{"formula": "Au4Zn2Sn3", "sg": "#12", "xc": "r2SCAN", "minimum gold–zinc bond distance d_min [Å]": 2.60, "minimum gold–tin bond distance d_min [Å]": 2.79}
{"formula": "Li4AuTl3", "sg": "#123", "xc": "r2SCAN", "shortest Li–Li bond length [Å]": 2.71, "minimum lithium–gold bond distance d_min [Å]": 2.74, "minimum lithium–thallium bond distance d_min [Å]": 2.95}
{"formula": "Co3Zn10", "sg": "#42", "xc": "r2SCAN", "shortest Co–Co bond length [Å]": 2.36, "minimum cobalt–zinc bond distance d_min [Å]": 2.48, "shortest Zn–Zn bond length [Å]": 2.52}
{"formula": "BaCa2Se3", "sg": "#164", "xc": "r2SCAN+rVV10", "minimum calcium–selenium bond distance d_min [Å]": 3.00, "minimum barium–selenium bond distance d_min [Å]": 3.23}
{"formula": "Sc5Rh6Sn", "sg": "#71", "xc": "r2SCAN", "minimum scandium–rhodium bond distance d_min [Å]": 2.75, "minimum rhodium–tin bond distance d_min [Å]": 2.79}
{"formula": "Ti2CuZn5", "sg": "#139", "xc": "r2SCAN", "minimum copper–zinc bond distance d_min [Å]": 2.59, "shortest Zn–Zn bond length [Å]": 2.59, "minimum titanium–zinc bond distance d_min [Å]": 2.77}
{"formula": "RhIrZnGa", "sg": "#216", "xc": "r2SCAN", "minimum iridium–zinc bond distance d_min [Å]": 2.60, "minimum rhodium–gallium bond distance d_min [Å]": 2.60, "minimum rhodium–zinc bond distance d_min [Å]": 2.60}
{"formula": "Rb2LiIrCl6", "sg": "#164", "xc": "r2SCAN+rVV10", "minimum iridium–chlorine bond distance d_min [Å]": 2.36, "minimum lithium–chlorine bond distance d_min [Å]": 2.50, "minimum rubidium–chlorine bond distance d_min [Å]": 3.45}
{"formula": "Y2NiIn2Sn4", "sg": "#65", "xc": "r2SCAN", "minimum nickel–indium bond distance d_min [Å]": 2.67, "minimum nickel–tin bond distance d_min [Å]": 2.67, "shortest Sn–Sn bond length [Å]": 2.98, "minimum yttrium–tin bond distance d_min [Å]": 3.14}
{"formula": "CrPd2", "sg": "#71", "xc": "r2SCAN", "minimum chromium–palladium bond distance d_min [Å]": 2.72}
{"formula": "Li2YNpCl8", "sg": "#10", "xc": "r2SCAN+rVV10", "minimum lithium–chlorine bond distance d_min [Å]": 2.60, "minimum yttrium–chlorine bond distance d_min [Å]": 2.61, "minimum neptunium–chlorine bond distance d_min [Å]": 2.69}
{"formula": "NiPtS4", "sg": "C2/m", "xc": "r2SCAN+rVV10", "minimum nickel–sulfur bond distance d_min [Å]": 2.26, "minimum platinum–sulfur bond distance d_min [Å]": 2.37}
{"formula": "A15 V3Sb", "sg": "#223", "xc": "r2SCAN", "shortest V–V bond length [Å]": 2.45, "minimum vanadium–antimony bond distance d_min [Å]": 2.74}
{"formula": "Zr3Ni8Cu", "sg": "#160", "xc": "r2SCAN", "shortest Ni–Ni bond length [Å]": 2.37, "minimum zirconium–nickel bond distance d_min [Å]": 2.68, "minimum nickel–copper bond distance d_min [Å]": 2.71}
{"formula": "V4FeNi15", "sg": "#123", "xc": "r2SCAN", "minimum vanadium–nickel bond distance d_min [Å]": 2.46, "shortest Ni–Ni bond length [Å]": 2.48, "minimum iron–nickel bond distance d_min [Å]": 2.49}
{"formula": "TiV2Al", "sg": "#216", "xc": "r2SCAN", "minimum titanium–aluminum bond distance d_min [Å]": 2.70, "minimum titanium–vanadium bond distance d_min [Å]": 2.70, "shortest V–V bond length [Å]": 2.70}
{"formula": "Ag5Sb", "sg": "Cmmm", "xc": "r2SCAN", "shortest Ag–Ag bond length [Å]": 2.89, "minimum silver–antimony bond distance d_min [Å]": 2.96}
{"formula": "KSrP", "sg": "#62", "xc": "r2SCAN+rVV10", "minimum strontium–phosphorus bond distance d_min [Å]": 3.03, "minimum potassium–phosphorus bond distance d_min [Å]": 3.31}
{"formula": "CoN2F2", "sg": "#164", "xc": "r2SCAN+rVV10", "shortest N–N bond length [Å]": 1.09, "minimum cobalt–fluorine bond distance d_min [Å]": 2.05}
{"formula": "CsPaV2O8", "sg": "#164", "xc": "r2SCAN", "minimum vanadium–oxygen bond distance d_min [Å]": 1.61, "minimum protactinium–oxygen bond distance d_min [Å]": 2.16, "minimum cesium–oxygen bond distance d_min [Å]": 3.34}
{"formula": "Ra2LaIrO6", "sg": "#225", "xc": "r2SCAN", "minimum iridium–oxygen bond distance d_min [Å]": 1.97, "minimum lanthanum–oxygen bond distance d_min [Å]": 2.36, "minimum radium–oxygen bond distance d_min [Å]": 3.07}
{"formula": "SrNiPdZn", "sg": "#160", "xc": "r2SCAN", "minimum nickel–zinc bond distance d_min [Å]": 2.49, "minimum palladium–zinc bond distance d_min [Å]": 2.52, "minimum strontium–nickel bond distance d_min [Å]": 2.92}
{"formula": "Rb3Ag2NiCl9", "sg": "#164", "xc": "r2SCAN+U+rVV10", "minimum nickel–chlorine bond distance d_min [Å]": 2.39, "minimum silver–chlorine bond distance d_min [Å]": 2.52, "minimum rubidium–chlorine bond distance d_min [Å]": 3.50}
{"formula": "Co2ZnAl", "sg": "#123", "xc": "r2SCAN", "minimum cobalt–aluminum bond distance d_min [Å]": 2.47, "minimum cobalt–zinc bond distance d_min [Å]": 2.47}